Calculated properties

crystal	symmetry	case	functional	remark	result
a shorted capacitor of polar (Pca21) ZrO2 (001) between W(110) electrodes	-	8 cation planes thick, bcc W strained to fit the film, abrupt single-domain model, polarization counted from cubic fluorite, with 1 O removed for each outermost cation at its top interface, polarized away from the top interface	r2SCAN+rVV10	not checked against measurements	bulk-normalized out-of-plane polarization at the film's midplane 111 %
hydroxylated monoclinic ZrO2(001), with 7.5 bridging OH per nm²	-	surface Zr atom (bonded to 6 O, and to O of the adsorbate; 1.1 Å below the adsorbate-free surface's top heavy atom) beside the adsorbed product of the step O-Hf(C5H5)(NMe2)2* + H2O → O-Hf(C5H5)(NMe2)(OH)* + HNMe2 (earlier: HfCp(NMe2)3 binds at O-H and loses NMe2 as HNMe2), coverage 0.93 per nm²	r2SCAN on r2SCAN+rVV10 geometries	the product may have lower forms; less sure, as electrons probably drifted into a level that the hole pulls down	Zr Bader charge (core-hole state, incl. hole charge) 2.70 e
Sn at the coincidence interface of Ir(111) with Si-terminated 3C-SiC(111)	-	one solute atom per 0.77 nm², matched at 4:3 surface cells, rotated by 30°, SiC strained by 1.9% and 1.9%	PBEsol	the same calculation in r2SCAN missed its lab check; an idealized interface, with no sites tried inside the SiC; the conductor would break within itself first	Rice-Wang change in work of separation per solute atom, solute on the Ir fracture surface (negative if embrittling) -1.42 eV
the reaction Hf(MeCp)* → Hf(cyclo[C(CH2)CHCHCHCH])* + H* on Hf/N-terminated HfN(100)	-	-	harmonic transition-state theory on RPBE//rev-vdW-DF2	the barrier may be too low, as DFT didn't follow the whole path	log10 k_f(200 °C) in s⁻¹ 3.7; log10 k_f(300 °C) in s⁻¹ 5.2; log10 k_f(400 °C) in s⁻¹ 6.3; log10 of the reverse reaction rate per site in s⁻¹ at unit coverages and 300 °C 3.5
OH adsorbed on β-Si3N4(0001) with 6.0 Cl and 6.0 NH per nm²	-	coverage 0.67 per nm², intact	r2SCAN+rVV10	at best metastable, as a reacted form is lower in r2SCAN+rVV10	surface preparation energy (distortion to the adsorption geometry) 0.12 eV; energy cost of distorting the adsorbate from its free geometry to its adsorbed geometry 0.01 eV; interaction energy of the strained adsorbate and surface in the distortion/interaction analysis -0.51 eV; change in nonlocal dispersion energy on adsorption -0.12 eV; change in zero-point vibrational energy on adsorption 0.08 eV; highest harmonic wavenumber of the adsorbate 3737 cm^-1
amorphous gallium-zinc oxide (1:1 Ga:Zn)	-	O atom (bonded to 2 Ga and 1 Zn; 2.29 Å from the defect) at an O vacancy holding one H (charge +1; as H on metal; the missing O was bonded to 1 Ga and 3 Zn; nearest metals Zn at 1.7 Å, Zn at 2.0 Å, Ga at 2.1 Å, Zn at 2.9 Å and Ga at 3.4 Å)	r2SCAN	such values missed their lab check; a learned potential made the glass	C_Q(¹⁷O) 4.72 MHz; asymmetry parameter of the nuclear quadrupole interaction 0.67
one Ga atom on free-standing monolayer 1H-MoS2 with Re in place of one Mo	-	-	RPBE on r2SCAN+rVV10 geometries	the same calculation in r2SCAN+rVV10 missed its lab check	binding strength at the deepest site, measured from the isolated atom (positive if bound) 1.10 eV; transition-state energy for penetration relative to the free atom 3.34 eV; relative energy of the deepest site (zero: adatom on pristine sheet) -0.35 eV; energy relative to an adatom on the pristine sheet at the transition state for passing through 4.10 eV
CaF2 (111) surface	-	ligand transfer F* + Hacac → acac* + HF, which hands acac to a top Ca atom (originally bonded to 7 F), surface unit cell of 1.52 nm²	HSE06-D3(BJ)//r2SCAN+rVV10	r2SCAN+rVV10 missed its lab check on barriers; a lower path may exist	intrinsic barrier from the adsorbed state 0.75 eV; saddle-point energy relative to the separated reactants -0.15 eV; reverse activation energy from the adsorbed products 0.11 eV; E_a,overall (largest rise from any state to a later one, incl. desorption) 1.33 eV
rhombohedral Pb2ZrTiO6	#160	Br_O defect, at the 9b lattice site, whose 1 titanium and 1 zirconium neighbours lie at a mean distance of 2.05 Å	HSE06	this charge state isn't settled	nearest-neighbor Br-Ti distance (charge state +1) 2.44 Å; off-center displacement of Br (charge state +1) 0.35 Å; nearest-neighbor Br-Ti distance (charge state 0) 2.40 Å; off-center displacement of Br (charge state 0) 0.36 Å
intermediate of the gas-phase ligand exchange Ir(acac)(cod) + SiH(CH3)3 → IrH(cod) + Si(CH3)3(OC(CH3)(CHC(CH3)(O)))	-	singlet, whose only reacting bonds are the old Ir-O and the new Ir-H; acac: acetylacetonate, cod: 1,5-cyclooctadiene	r2SCAN-D4//ωB97X-D3(BJ)	not checked against measurements	ΔH_298 with respect to the isolated reactants -34.3 kJ mol⁻¹
bare anatase TiO2(101)	-	recoil ejection of O from the surface, recoil of the topmost O atom (2 O-Ti bonds to the surface) at 25° to the outward normal, random open azimuth, 1.16 nm² supercell at 0 K	r2SCAN	not checked against measurements	neutral O removal energy at frozen geometry 8.51 eV
the reaction AlH(CH3)2* → Al(CH3)2* + H* on Al-terminated θ-CuAl2(001) precovered with 2.2 Me-amd per nm²	-	1.83 nm² cell, Me-amd: N,N'-dimethylacetamidinate	r2SCAN+rVV10//rev-vdW-DF2	the same calculation in rev-vdW-DF2 missed its lab check on clean surfaces' barriers; the layer has a lower arrangement that the search missed	activation barrier relative to the adsorbed reactant 0.70 eV; reverse barrier height, E_b,rev, from products at infinite separation on the surface 0.08 eV; transition-state level on the energy profile, with the gas-phase reactant as zero -1.52 eV
otherwise clean Si (001)-2×1 surface with −1.5% in-plane lattice strain	-	reaction SiH2Cl* → SiHCl* + H* (decomposition of an adsorbed fragment; the group's H moves to a surface Si atom that is three or more bonds from its site, and its Si atom bonds to a surface Si atom that is two bonds from its site) at the two atoms of one dimer (Si-SiH2Cl and Si-Cl), surface cell area 2.29 nm²	r2SCAN+rVV10	a bare dimer is flat rather than buckled in some state; the reference surface relaxed to a lower form	ΔZPE‡ -0.10 eV
orthorhombic Si2N2O	#36	C_i defect, at the lowest point of the migration energy curve	HSE06	a rival form or path lies close; not checked against measurements	lowest principal value of the force dipole tensor at defect charge q = 0 (positive when it dilates the crystal) 2.6 eV; P_2 (q = 0), elastic dipole tensor eigenvalue with P_1 ≤ P_2 ≤ P_3 (positive for expansion) 6.1 eV; largest eigenvalue of the defect force-dipole tensor at charge 0 (positive when the defect expands the lattice) 11.1 eV
bare AlN(10-10)	-	Si atom (bonded to 3 Cl and Si; one of 2 alike) of intact adsorbed Si2Cl6, coverage 1.08 per nm²	r2SCAN on r2SCAN+rVV10 geometries	at best metastable, as a reacted form is lower; less sure, as electrons probably drifted into a level that the hole pulls down	Si Bader charge (core-hole state, incl. hole charge) 1.30 e; screening electrons gained by the adsorbate with the core hole (Bader count, which overstates charge transfer) 0.29
bare Ru(0001)	-	band of the antisymmetric Ti-Cl stretch of Cl bonded to Ru and Ti (one mode per cell) at the reacting site before the step TiCl2* → TiCl* + Cl* (earlier: TiCl4 dissociates at its bond to Cl, then the fragment gives Cl to the face), 1.0 nm² cell	PBEsol	such values missed their lab check in r2SCAN+rVV10	ν̃_harm 380 cm^-1
anatase TiO2 with 2 La for Ti and 1 W for Ti in 8 formula units	-	lowest arrangement found, stress-free, space group P1, the ideal anatase cell's axes a ≤ b, single domain at 0 K and fixed strain	LDA	the same calculation in r2SCAN+rVV10 missed its lab check; the anatase cell is probably only metastable; the anatase cell is partly reconstructed	isotropic average of the static dielectric tensor 19.4; total (electronic + ionic) dielectric constant along a 24.2; static dielectric constant along b 17.6
amorphous mixed oxide of indium, gallium and zinc in the atomic proportions 1:4:1	-	Ga atom (bonded to 4 O; 3.73 Å from the defect) at an O vacancy (charge +2; the missing O was bonded to 2 Ga and 1 Zn; nearest metals Ga at 2.0 Å, Ga at 2.3 Å, Ga at 2.6 Å, Zn at 2.7 Å and In at 3.4 Å)	LAK on r2SCAN geometries	such values missed their lab check; a learned potential made the glass; includes a lasting rearrangement of the glass	gallium-71 quadrupolar coupling C_Q 11.3 MHz
clean InP(110)	-	surface In atom (bonded to 3 P, and to O of the adsorbate; 0.4 Å below the adsorbate-free surface's top heavy atom) beside intact adsorbed hexafluoroacetylacetone (enol), coverage 0.68 × 10¹⁴ cm⁻²	HSE06 ΔSCF on r2SCAN+rVV10 geometries	its lab check passed, but had no case like this; its calibration, in a metal, may not carry over	In 3d5/2 core ionization energy (relative to the vacuum level of the surface with no adsorbate, calibrated using one experimental peak) 448.97 eV
trigonal Pt2Al3	#164	isolated 0.63 nm thick (01-12) slab, 9-atomic-layer film with current flowing along [2-1-10] at 300 K	RPBE on rescaled r2SCAN geometries	not checked against measurements	width-normalised Sharvin conductance G_Sh/W 4.55 G₀/nm; ballistic conductance per unit cross-sectional area 0.549 ×10¹⁵ S/m²; conductance per unit cross section relative to bulk in the ballistic limit 1.16; σ/σ_bulk in the constant relaxation time approximation with τ = τ_bulk 0.808
MoSi2	-	[1-10]-oriented step edge on the (110) face, C11b, no reconstruction, monolayer-high step from the (3 3 -2) vicinal surface, terrace width 11.7 Å, third lowest-energy edge termination in PBEsol at midway chemical potentials, lowest-coordinated atom Mo with 5 neighbours, 1 fewer Si atom per period than bulk crystal and terraces	RPBE on rescaled PBEsol geometries	the same calculation in r2SCAN+rVV10 missed its lab check	step-edge formation energy per repeat (Δμ at the centre of the window between the elemental limits) 1181 meV; step line energy at the midpoint of the chemical potential range bounded by the pure elements 258.7 meV/Å; E_step per period (Mo-rich, μ_Mo = μ of pure Mo) 832 meV; E_step per period (Si-rich, μ_Si = μ of pure Si) 1531 meV
shorted SrRuO3(001)/PbTiO3(001)/SrRuO3(001) MFM stack (tetragonal P4mm ferroelectric, RuO2 electrode termination)	-	17 cation planes thick, ending in PbO, cubic perovskite SrRuO3 strained to fit the film, abrupt single-domain model, with Ca in place of all the outermost cations at its top interface, at the top electrode	LDA on r2SCAN+rVV10 geometries	the same calculation in r2SCAN+rVV10 missed its lab check; sensitive to spin; a band edge is near the Fermi level in r2SCAN+rVV10, so carriers may spill into the film; includes any change in the interface's bonding	n-type SBH difference between polarization states (away from minus toward the electrode) 1.31 eV
amorphous SiO2 capped with amorphous ZrO2	-	O atom (bonded to 3 Zr at 1.96 to 2.18 Å; 3.3 Å from the defect's centre; 1.5 Å into the amorphous ZrO2 from the interface) at an O vacancy (charge +1; spin moment 1 μB; 2.8 Å into the amorphous ZrO2 from the interface) in a stack	PBEsol ΔSCF on HSE06 geometries	atoms' shifts narrowly missed their lab check; one small model of the interface; the mean of any spin-split line; includes a wider rearrangement of the stack; atoms move off their sites	O 1s BE shift vs. the same atom without the defect 0.62 eV
clean Al(111)	-	O atom (bonded to 3 Al of the surface) of reacted Mo(CO)6 (split into C6MoO5 (on Al) and O (on Al)), coverage 0.91 × 10¹⁴ cm⁻²	r2SCAN ΔSCF on r2SCAN+rVV10 geometries	its lab check passed, but had no case like this; other products may be lower	O 1s binding energy (referenced to the Fermi level, calibrated to one measured line) 530.88 eV
aqueous conversion of [Co(C2H5O7P2)(H2O)3] (octahedral, quintet, ligand bound by 1 alcohol O and 2 phosphoryl O, protonated at phosphoryl O ×2) to [Co(C2H5O7P2)(H2O)3] (octahedral, singlet, ligand bound by 1 alcohol O and 2 phosphoryl O, protonated at phosphoryl O ×2)	-	ligand, in any protonation state: 1-hydroxyethane-1,1-diphosphonate	r2SCAN-D4/SMD//B3LYP-D4 with no outer waters	not checked against measurements; a ligand is largely a radical, so the oxidation state is only formal	ΔG° at 25 °C -15.1 kJ mol⁻¹
cubic Y2O3	-	Bi_Y defect, 6-fold O-coordinated Y site, mean distance 2.28 Å, total magnetic moment 0 μB for q = -2 and 1 μB for q = -3, metastable configuration for q = -3	HSE06	one charge is never the lowest (negative U); one charge would lose its carrier to a band; from an extrapolated curve; such barriers missed their lab check, and real ones can be far lower	classical thermal barrier for electron capture from the 1D configuration-coordinate model, starting charge state -2 0.37 eV; ΔE_b for e⁻ capture (Marcus), initial charge state -2 0.37 eV
RhAl	Pm-3m	dissolved Ir, rich limits set by the pure elements or spontaneous vacancies, ignoring other compounds	RPBE on r2SCAN geometries	the same calculation in r2SCAN missed its lab check; this route is in doubt	Q (V_Al mechanism, equilibrium, Rh-rich, from the most stable site) 2.96 eV; Q (V_Al mechanism, equilibrium, Al-rich, from the most stable site) 7.72 eV
amorphous mixed oxide of indium, gallium and zinc in the atomic proportions 10:1:1	-	O atom (bonded to 4 In; 2.92 Å from the defect) at an O vacancy (charge +2; the missing O was bonded to 4 In; nearest metals In at 2.2 Å, In at 2.4 Å, In at 2.7 Å, In at 2.8 Å and In at 3.5 Å)	r2SCAN	such values missed their lab check; a learned potential made the glass; the sign means little, as η is near 1	C_Q(¹⁷O) 2.31 MHz; asymmetry parameter of the nuclear quadrupole interaction 0.98
the aqueous cleavage of the Si-H bond of Si(OH)3-H by F⁻ with NH4⁺	-	3 further explicit waters, etchant at 1 mol/L, its parts already together, associative path	DLPNO-CCSD(T)/CBS//B3LYP-D4 plus ωB97M-V/SMD solvation	this method missed its lab check	effective activation Gibbs energy at 25 °C (maximum rise above the lowest preceding minimum, reactants included) 80.1 kJ mol⁻¹; log10 of the Eyring rate constant per bond (s⁻¹) at 25 °C and 1 M preassociated etchant -1.2
GaN, layered hexagonal, buckling suppressed by constraint, cation-site dopants Mg (8.33%) and Si (8.33%)	-	epitaxial constraint: wurtzite-phase (0001), biaxial strain 0%, single quasirandom configuration, Ga40Mg4Si4N48	r2SCAN+rVV10	not checked against measurements	relative energy (wurtzite film = 0) 543.6 meV per formula unit
amorphous indium-gallium oxide (2:1 In:Ga)	-	O atom (bonded to 3 In and 1 Ga; 3.66 Å from the defect) at interstitial H (charge +1; as a hydroxyl; nearest metals In at 2.3 Å, In at 2.6 Å, In at 2.7 Å, In at 2.7 Å and Ga at 3.0 Å)	r2SCAN	not checked against measurements; a learned potential made the glass; without the cell's charged background, about 0.2 eV higher per unit of positive charge; with the core hole its sign may differ	initial-state O 1s core-level binding energy shift relative to the O average in the defect-free film -0.07 eV; O 1s BE shift (initial state only, same atom, defective minus pristine) -0.02 eV
SiOₓ glass (x = 1.75, simulated as Si40O70)	-	one HF molecule, at one cell's bottleneck, in a ring of 8 Si and 7 O atoms, centred 2.09 Å from the nearest atom of the undisturbed glass, closest contact H to O 1.57 Å	transition-state theory on r2SCAN+rVV10	not checked against measurements; the glass is a bond-switching model; may hold only below about 10^3 Pa; one of the path's saddles is unconfirmed, so the barrier may be too low; uncertain by an order of magnitude or more; a real film may be far more permeable	common logarithm of that cell's permeation coefficient in mol/(m s Pa) for a dilute gas at 25 °C -18.8